Computed values

formula; space group; system; method; remark; result
In6BAs7; R3m; -; PET-MAD-S 1.6 (machine-learned potential); -; bulk modulus B0 58 GPa
cupric oxide; F-43m; +2.4% uniaxial strain along [110], other dimensions held; HSE06; doubtful: the cells may differ in a second way, such as a distortion that only some of them made, so their differences needn't come from the stated change; "density of electronic states g(E) within roughly 0.2 eV on either side of the Fermi level 0.837 states/eV per atom; strain energy per atom 3.469 meV per atom; uniaxial tensile stress (negative in compression) 3.814 GPa"
Cs2SrMnI5Br; I4mm; -; LDA; doubtful: it includes the strain energy of another functional's geometry; E_form -1.49 eV/atom
Rb2SF4Br2; I4/mmm; -; PBEsol; doubtful; effective mass of electrons 0.45 m0